Calculated properties

compound  symmetry  case  theory  result
La2FeInO6  P21/c  -  r2SCAN+U  average QTAIM atomic volume of La 17.9 Å3; average QTAIM atomic volume of Fe 7.5 Å3; average QTAIM atomic volume of In 11.1 Å3; average QTAIM atomic volume of O 12.9 Å3
Ca$_2$Ag$_5$Al$_5$  Pmmm  -  r²SCAN  bulk modulus K 80 GPa
Fe$_2$PaVO$_8$  I$\bar{4}$m2  -  r2SCAN+U  m* of holes parallel to the (001) plane 1.1 m0; hole mass parallel to the c-axis 4.2 m0
Ca$_2$TiPt$_4$Ga$_3$  P$\bar{4}$m2  -  r²SCAN  magnetization M 0.00 μ_B/atom
Mg$_{14}$NiGa  Amm2  -  r²SCAN  interband imaginary permittivity ε″ at 3 eV 4.4; interband imaginary permittivity ε″ at 5 eV 0.99
C6H8ClNO3  P21/c  -  r2SCAN+rVV10  ΔE(VB1–VB2) 0.00 eV
Tl$_3$RhF$_7$  P1  -  r2SCAN+rVV10  average rhodium spin moment with its induced spin polarisation included 1 μB
Ca2Mg3Au9  C222  -  r²SCAN  average interband ε₂ between 800 and 2500 nm 35
arsenic(V) fluoride  I4/m  -  r2SCAN+rVV10  E above hull 25 meV per atom; E$_{coh}$ per atom 3.47 eV per atom; ρ$_{calc}$ 3.87 g/cm3
Li2Nb2OsIrGa2  P-4m2  -  r²SCAN  Ga 4s orbital occupancy per atom 1.1; occupied Ga 4s band centre relative to E$_F$ -6.94 eV; Ga 4p orbital occupancy per atom 2.6; occupied Ga 4p band centre relative to E$_F$ -2.77 eV
ScHfCoIr  F$\bar{4}$3m  -  r²SCAN  modulus of elasticity in shear 81.3 GPa; E-modulus 210 GPa; ν 0.29; ρ$_{calc}$ 11.9 g/cm3; bulk modulus of elasticity 166 GPa; universal elastic anisotropy index 0.02
Cs$_2$ZnPdF$_6$  Fm$\bar{3}$m  -  HSE  theoretical minimum direct band gap 3.46 eV
ZrNi$_2$Ga$_3$  P6/mmm  -  r²SCAN  Zr 4d orbital occupancy per atom 2.9; occupied Zr 4d band centre relative to E$_F$ -2.32 eV; Ni 3d orbital occupancy per atom 8.9; occupied Ni 3d band centre relative to E$_F$ -2.25 eV; Ga 4s orbital occupancy per atom 1.0; occupied Ga 4s band centre relative to E$_F$ -7.79 eV
PuGa  Immm  -  r²SCAN  theoretical band gap including spin-orbit coupling 0.00 eV
La$_2$NiRhGe$_4$  Amm2  -  r²SCAN  R(450 nm) 41 %; R(550 nm) 45 %; R(633 nm) 48 %; R(650 nm) 49 %
magnesium chloroaluminate  C2/c  -  r2SCAN+rVV10  avg. Bader charge (Mg) 1.74 e; avg. Bader charge (Al) 2.46 e; avg. Bader charge (Cl) -0.83 e
Cu$_3$O$_2$(SeO$_4$)  Cmc2$_1$  -  r²SCAN  volume magnetization μ$_{0M}$ 0.099 T; Fermi-level spin polarization -100 %
RbCuCl2  R-3m  -  HSE  theoretical minimum direct band gap 5.07 eV; theoretical band gap including spin-orbit coupling 4.74 eV
K3PuI6  P21/c  -  r2SCAN+U  theoretical minimum direct band gap 1.87 eV; theoretical band gap including spin-orbit coupling 1.68 eV
PuReB$_2$  Pnma  -  r²SCAN  B quadrupolar coupling magnitude 0.396 MHz; highest B NQR frequency 0.213 MHz
YSc$_3$Mg$_{12}$  P4/mmm  -  r²SCAN  PDOS(E$_F$) of yttrium 4d orbitals per eV per atom of Y 2.16; PDOS(E$_F$) of scandium 3d orbitals per eV per atom of Sc 2.36
ScHfIrZn  F$\bar{4}$3m  193Ir Mössbauer spectroscopy  r²SCAN  iridium isomer shift referenced to metallic iridium 1.78 mm/s; Ir quadrupole splitting 0.00 mm/s
RhCuZnIn  F-43m  -  r²SCAN  unscreened intraband plasma energy 7.51 eV; energy of the lowest-lying plasmon 12.53 eV; plasmonic figure of merit −ε′/ε″ at 633 nm 0.59; solar absorptivity of the opaque material 32 %; light transmittance τ$_v$ of a 10 nm layer 47 %; average interband ε₂ between 800 and 2500 nm 9.0
lead monosulfide  P2$_1$/m  -  r2SCAN+rVV10  average QTAIM atomic volume of Pb 28.8 Å3; average QTAIM atomic volume of S 29.4 Å3